Crystal & Space group & Theory & Computed E$_{gap}$ [eV] \\
\hline
Hg$_6$TaTe$_4$F$_9$ & #156 & DFT-HSE06 & 2.82 \\